Calculated properties

When CrSeI (F-43m) is calculated with r2SCAN+rVV10, the density is 5.31 g/cm³, the energy above competing phases is 19 meV/atom and the cohesive energy is 3.36 eV/atom.
When tetragonal calcium tungsten oxide is calculated with G₀W₀@r2SCAN (with r2SCAN's spin-orbit coupling added), the calculated least direct gap by G0W0 with spin-orbit coupling is 6.52 eV and the calculated excess of the least direct gap over the band gap by G0W0 with spin-orbit coupling is 0.00 eV.
When GaOsCoTi (F-43m) is calculated with r²SCAN, the bulk modulus is 234 GPa.
We ran r²SCAN on LaPtPb (P63/mmc) and found that its calculated band gap is 0.00 eV.
When HfHgSe2 (P-3m1) is calculated with r2SCAN+rVV10, the density is 8.47 g/cm³, the energy above competing phases is 29 meV/atom and the cohesive energy is 4.34 eV/atom.
When ordered Sr0.5Ca0.5Ga2 (P-6m2) is calculated with r²SCAN, the magnetic moment is 0.00 μB per atom.
We ran r2SCAN+U on Ni2Ag3F7 (I4/mmm) and found that its formation energy is -1.72 eV per atom.
We ran r²SCAN on AuPbF3 (Pnma) and found that its volume is 17.5 Å³ per atom.